the transition state for O diffusion into Ru(0001) (θ_O = 10.5 nm⁻² (6 atoms/cell), least-bound adatom between its lowest on-surface minimum and its lowest subsurface minimum at depth ≤ 2.15 Å, rest of the adlayer still adsorbed) was studied in rev-vdW-DF2, where its O local-mode frequency, lower of two normal to the migration path, host frozen equals 354 cm-1 and its O vibrational frequency (higher of two transverse modes, frozen lattice) equals 576 cm-1.